First-principles data

Compound & Case & Functional & Mean Bader charge (added Cl bonded to 1 Si) [e] & Mean Cl-Si bond length (added Cl bonded to 1 Si) [Å] \\
\hline
β-Si3N4(10-10) terminated by 4.5 NH2 and 4.5 NH per nm², after substitution of 0.8 NH2 per nm² by Cl & 1.32 nm² cell & r2SCAN+rVV10 & -0.82 & 2.113 \\